Q: What does PBE+D3(BJ) give for a neutral sulfur vacancy (site 4 of 4) in WMoS₂Se₂ (space group P3m1, No. 156) (36-atom cell, from the pure elements)?
A: The formation energy E_f is 3.60 eV.

Q: What does PET-OMat-S (machine-learned potential) give for the (112̄0) surface of SnSi₃C₄ (space group P3m1, No. 156) (4.8 Å film)?
A: The surface energy per unit area is 2.09 J m-2.

Q: What does r2SCAN give for antimony substituting for germanium in CaSiGe (space group R3m, No. 160) (6.25% Sb)?
A: The electronic DOS in a window of about ±0.4 eV centered on the Fermi energy is 0.258 states/eV per atom.

Q: What does LDA give for a neutral magnesium vacancy (site 2 of 2) in Mg₃Zn₂O₅ (space group R3̄m, No. 166) (40-atom cell, from the pure elements) (remark: doubtful: it includes the strain energy of another functional's geometry)?
A: The formation energy E_f is 8.61 eV.

Q: What does RPBE give for RuCoAl4 (space group R-3m)?
A: The electronic DOS in a window of about ±0.4 eV centered on the Fermi energy is 0.528 states/eV per atom.

Q: What does PBE give for the (010) surface of Na2Au2TeSe (space group Amm2) (7.0 Å film)?
A: The EA is 3.74 eV.

Task: estimate the LDA result for PdPt7Se8 (space group Pm) (remark: doubtful: it includes the strain energy of another functional's geometry).
Answer: E_form -0.28 eV atom⁻¹

Q: What does revPBE give for a neutral Ga vacancy (next to 1 P and 3 Sb) in Ga2PSb (space group R3m) (32-atom cell, from the pure elements) (remark: doubtful: it includes the strain energy of another functional's geometry)?
A: The formation energy E_f is 0.85 eV.

Task: estimate the PBEsol result for Fe7Co5Ni2 (space group Cmmm) (remark: doubtful: it includes the strain energy of another functional's geometry).
Answer: E_form 0.01 eV atom⁻¹

Task: estimate the MACE-MPA-0 (machine-learned potential) result for a neutral germanium vacancy (next to 1 Ge and 3 Sn) in SnGeSi (space group P3m1, No. 156) (24-atom cell, from the pure elements).
Answer: formation energy E_f 0.93 eV

Q: What does PET-MAD-S 1.6 (machine-learned potential) give for a neutral ruthenium vacancy in RuIr (space group P4/mmm, No. 123) (32-atom cell, Ru-rich)?
A: The formation energy E_f is 1.69 eV.

Task: estimate the BLYP result for the (100) surface of ScTaAl2 (space group Pmn21) (5.7 Å film).
Answer: electronic DOS in a window of about ±0.2 eV centered on the Fermi energy 0.922 states/eV per atom